First-principles data

Crystal	Space group	System	Functional	Result
La$_2$PdCu$_3$Sn$_4$	C222, No. 21	Bi dopant on a Sn site (site 2 of 3), 1-in-12 replacement	r²SCAN+SOC	electronic density of states near the Fermi level (within about 0.4 eV) 0.415 states/eV per atom
TeSe$_2$	R$\bar{3}$m, No. 166	nanosheet, thickness of 5 layers	rev-vdW-DF2	EA 5.48 eV
Hf2Pt	Fd-3m	Ti substituting for Hf (14-fold site), 1 in 16	HSE	computed width of the largest electronic gap close to E$_F$ 0.353 eV; computed E$_{LUMO}$ − E$_{HOMO}$ 0.353 eV
Cd$_5$ZnS$_5$Te	Cm, No. 8	neutral S-site vacancy (site 5 of 5), 36-site supercell, all Δμ = 0 relative to the elemental phases	GGA-PBEsol	energy of formation 2.76 eV